Computed values

At the r2SCAN meta-GGA level, Mo on Si's site at the Frank partial of interstitial type in Si (space group Fd-3m) (Burgers vector 1/3⟨111⟩, line along ⟨110⟩, fault plane (111), core structure: 5/7 ring, with every atom fourfold, one defect per 15.4 Å of line) (remark: this method missed its lab check) shows a defect–dislocation interaction energy at defect charge q = 0, with attraction counted as positive of 1.47 eV. According to HSE06 on r2SCAN geometries, interstitial Li at the core of the basal 30° Shockley partial dislocation with Si core atoms in hexagonal SiC (space group P63mc, #186) (4H polytype, Burgers vector 1/3⟨1-100⟩, line along ⟨11-20⟩, glide plane (0001), core structure: glide set, with its core atoms paired along the line, one defect per 12.3 Å of line) (remark: the same calculation in r2SCAN missed its lab check in Si) has a defect–dislocation binding energy at EF = EV + 0.72 eV, positive for attraction of 0.84 eV and a defect–dislocation binding energy at EF = EV + 2.96 eV, positive for attraction of 0.84 eV. At the r2SCAN meta-GGA level, Sn substituting for In at the P core of a 30° Shockley partial in cubic InP (space group F-43m, #216) (Burgers vector 1/6⟨112⟩, line along ⟨110⟩, glide plane (111), core structure: glide set, with its core atoms paired along the line, one defect per 16.7 Å of line) (remark: this method missed its lab check in Si; includes the potential of a charged line, which depends on the cell) shows a defect–dislocation binding energy at EF = EV + 0.49 eV, positive for attraction of 0.02 eV and a defect–dislocation binding energy at EF = EV + 0.99 eV, positive for attraction of 0.52 eV. At the HSE06 on r2SCAN geometries level, arsenic antisite on the gallium sublattice at the As-core Lomer dislocation in cubic GaAs (space group F-43m, #216) (Burgers vector 1/2⟨110⟩, line along ⟨110⟩, glide plane (001), core structure: 5/7 ring, one defect per 16.0 Å of line) (remark: the same calculation in r2SCAN missed its lab check in Si; the crystal between the cell's cores is strongly sheared) shows a defect–dislocation interaction energy at defect charge q = 0, with attraction counted as positive of 1.05 eV.